Simulation summary

PET-OMat-S (machine-learned potential) run on cubic Co4IrNb [No. 216] (remark: without LO-TO splitting) finished: highest zone-center phonon = 358 cm-1
HSE06 hybrid DFT run on TeO3 [R-3c], -4.5% biaxial strain in the (11-20) plane finished: calculated smallest direct gap = 3.524 eV
r2SCAN meta-GGA run on Cs4LiI5 [R-3m] finished: formation energy = -1.76 eV/atom
r2SCAN meta-GGA run on tetragonal Al2SrTe4 [No. 97] finished: static dielectric constant = 11.3
TASK run on Ti2Sn3S4Se6 [P3m1] finished: calculated smallest direct gap = 0.285 eV
HSE06 hybrid DFT run on rhombohedral Cd3Mg2S3Se2 [No. 160], (0001) biaxial strain, ε = -3% finished: strain normal to the (0001) plane = 2.429 %
HSE12 run on orthorhombic GeO5Sc2 [No. 36], at the lattice parameters of Sc2SiO5 finished: calculated band gap = 5.95 eV
r2SCAN meta-GGA run on tetragonal Ga2Se2Te [No. 109], uniaxially strained by +0.5% along [001] (remark: without LO-TO splitting) finished: highest zone-center phonon = 285 cm-1
DD-RSH-CAM run on trigonal Ca3SSe2 [No. 164], external pressure of 1 GPa finished: calculated band gap = 3.56 eV
HSE06 hybrid DFT run on ZnSnS2 [C2/m] finished: calculated smallest direct gap = 1.221 eV, hole mass (harmonic mean over directions) = 0.361 m_e
DFT-LDA run on rhombohedral CdSeTe4Zn4 [No. 160] finished: volume = 26.8 Å³/atom
MACE-MPA-0 (machine-learned potential) run on ZrCuIn [F-43m] finished: lowest optical phonon at the zone centre (negative if imaginary) = 129.9 cm⁻¹
DFT (PBEsol) run on orthorhombic Mo4TaW3 [No. 47] finished: lowest optical phonon at the zone centre (negative if imaginary) = 100.2 cm⁻¹, electron-phonon coupling constant λ = 0.250, electrons' mean free path at 300 K = 19.46 nm
DFT (PBEsol) run on tetragonal AlNi2SbZr2 [No. 122] finished: formation energy = -0.73 eV/atom
HISS run on rhombohedral CuGeSbTe [No. 160] finished: density of states within about 0.2 eV of the Fermi level = 0.062 states/eV per atom
DFT (PBEsol) run on trigonal CaO8Zn7 [No. 156] finished: hole mass (harmonic mean over directions) = 0.604 m_e, shear modulus (Hill average) = 34.66 GPa, Young's modulus (Hill average) = 95.64 GPa, elastic constant C11 = 183.1 GPa, elastic constant C12 = 115.5 GPa